We ran r²SCAN on tetragonal Na₂PtF₆ in P4₂/mnm and found that its average Bader charge of Na is 0.91 e, its average Bader charge of Pt is 2.05 e and its average Bader charge of F is -0.65 e.
When monoclinic CsAgBiBr₆ in C2 is calculated with r²SCAN+rVV10, the average Bader charge of Cs is 0.87 e, the average Bader charge of Ag is 0.69 e, the average Bader charge of Bi is 1.53 e and the average Bader charge of Br is -0.52 e.
We ran r²SCAN on cubic HfP₂O₇ in Pa-3 and found that its average Bader charge of Hf is 2.89 e, its average Bader charge of P is 3.95 e and its average Bader charge of O is -1.54 e.
We ran r²SCAN on rhombohedral Sr₆YRh(BO₃)₆ in R-3 and found that its average Bader charge of Sr is 1.66 e, its average Bader charge of Y is 2.29 e, its average Bader charge of Rh is 1.39 e, its average Bader charge of B is 2.39 e and its average Bader charge of O is -1.55 e.
When Sc4PS3 in Pm-3m is calculated with r²SCAN, the average Bader charge of Sc is 1.66 e, the average Bader charge of P is -1.89 e and the average Bader charge of S is -1.58 e.
We ran r²SCAN on Pd12GaSb3 in P4/mmm and found that its average Bader charge of Pd is -0.22 e, its average Bader charge of Ga is 0.65 e and its average Bader charge of Sb is 0.65 e.
We ran r²SCAN on tetragonal Sr₂AuIn₇ in P-4m2 and found that its average Bader charge of Sr is 1.42 e, its average Bader charge of Au is -1.04 e and its average Bader charge of In is -0.26 e.
We ran r²SCAN+rVV10 on Co5PdTe12 in C2/m and found that its average Bader charge of Co is 0.10 e, its average Bader charge of Pd is -0.22 e and its average Bader charge of Te is -0.02 e.
We ran r²SCAN+U on monoclinic V₂OF₅ in Pc and found that its average Bader charge of V is 2.24 e, its average Bader charge of O is -0.90 e and its average Bader charge of F is -0.71 e.
We ran r²SCAN+rVV10 on Tl2InSe3 in C2/c and found that its average Bader charge of Tl is 0.59 e, its average Bader charge of In is 1.14 e and its average Bader charge of Se is -0.77 e.
When tetragonal KPaSe₂S in P4/mmm is calculated with r²SCAN+rVV10, the average Bader charge of K is 0.87 e, the average Bader charge of Pa is 2.23 e, the average Bader charge of Se is -1.02 e and the average Bader charge of S is -1.06 e.
We ran r²SCAN on orthorhombic Zr₃Ir₂Cu in Cmmm and found that its average Bader charge of Zr is 1.61 e, its average Bader charge of Ir is -1.94 e and its average Bader charge of Cu is -0.95 e.
We ran r²SCAN+rVV10 on Ba2CuAgSb2 in P-6m2 and found that its average Bader charge of Ba is 1.32 e, its average Bader charge of Cu is -0.18 e, its average Bader charge of Ag is -0.37 e and its average Bader charge of Sb is -1.04 e.
When monoclinic Ca(OH)₂ in C2/c is calculated with r²SCAN, the average Bader charge of Ca is 1.62 e, the average Bader charge of O is -1.36 e and the average Bader charge of H is 0.55 e.
When orthorhombic Sc₃CSb in Cmcm is calculated with r²SCAN, the average Bader charge of Sc is 1.45 e, the average Bader charge of C is -2.37 e and the average Bader charge of Sb is -1.83 e.
We ran r²SCAN on tetragonal Hf₃Pt₄Bi₄ in I-42m and found that its average Bader charge of Hf is 1.80 e, its average Bader charge of Pt is -1.48 e and its average Bader charge of Bi is 0.13 e.
When tetragonal La₂Ni₃InGe₄ in P-4m2 is calculated with r²SCAN, the average Bader charge of La is 1.51 e, the average Bader charge of Ni is -0.42 e, the average Bader charge of In is 0.24 e and the average Bader charge of Ge is -0.50 e.
When orthorhombic CaNi₂Sn in Pmma is calculated with r²SCAN, the average Bader charge of Ca is 1.34 e, the average Bader charge of Ni is -0.42 e and the average Bader charge of Sn is -0.50 e.
We ran r²SCAN on tetragonal Sr₂Ni₃AuSb₄ in P-4m2 and found that its average Bader charge of Sr is 1.41 e, its average Bader charge of Ni is -0.32 e, its average Bader charge of Au is -0.77 e and its average Bader charge of Sb is -0.27 e.
We ran r²SCAN on orthorhombic MgNiRuGa in Pmmm and found that its average Bader charge of Mg is 1.59 e, its average Bader charge of Ni is -0.63 e, its average Bader charge of Ru is -1.10 e and its average Bader charge of Ga is 0.15 e.
When monoclinic MgGa₆Sn₂ in C2/m is calculated with r²SCAN, the average Bader charge of Mg is 1.54 e, the average Bader charge of Ga is -0.17 e and the average Bader charge of Sn is -0.25 e.
When monoclinic Sc₂Se₂S in C2/m is calculated with r²SCAN, the average Bader charge of Sc is 1.83 e, the average Bader charge of Se is -1.19 e and the average Bader charge of S is -1.27 e.
We ran r²SCAN+rVV10 on monoclinic TcI₄ in P2/c and found that its average Bader charge of Tc is 0.96 e and its average Bader charge of I is -0.24 e.
We ran r²SCAN on GeSi7 in P-43m and found that its average Bader charge of Ge is -0.40 e and its average Bader charge of Si is 0.06 e.